Computed values

r2SCAN ΔSCF on r2SCAN+rVV10 geometries predicts that a surface Al atom (bonded to 5 O, and to F of the adsorbate; 0.9 Å below the adsorbate-free surface's top heavy atom) beside reacted WF6 (split into F5W (on Al and O) and F (on Al)) on bare amorphous Al2O3 (coverage 0.90 per nm²) (remark: its lab check passed, but had no case like this; one small patch, and a learned potential made the glass; other products may be lower) has a core-level Al 2p3/2 binding-energy shift (relative to the substrate's own line) of 0.84 eV, an initial-state part of the Al 2p3/2 shift (relative to the substrate's own line) of 0.72 eV and a final-state (screening) part of the Al 2p3/2 shift (relative to the substrate's own line) of 0.12 eV. r2SCAN ΔSCF on r2SCAN+rVV10 geometries gives a surface Al atom (bonded to 4 N, and to Ga of the adsorbate; 1.0 Å below the adsorbate-free surface's top heavy atom) beside reacted GaEt3 (split into C4H10Ga (on Al and N) and C2H5 (on Al)) on bare AlN(10-10) surface (coverage 1.08 × 10¹⁴ cm⁻²) (remark: its lab check passed, but had no case like this; other products may be lower) a core-level Al 2p3/2 binding-energy shift (relative to the substrate's own line) of 0.23 eV, an initial-state part of the Al 2p3/2 shift (relative to the substrate's own line) of 0.19 eV and a final-state (screening) part of the Al 2p3/2 shift (relative to the substrate's own line) of 0.04 eV.